Simulation summary

W3P (space group C2, No. 5), tellurium substituting for phosphorus, substitution level 1/8 by HSE06 => density of states N(E) averaged over approximately EF ± 0.4 eV 0.488 states/eV per atom
InSnSe3 (space group P-1, No. 2) by N12 (remark: doubtful: the average over energy may be far from the value at the Fermi level itself, and can even change the other way) => density of states N(E) averaged over approximately EF ± 0.4 eV 0.227 states/eV per atom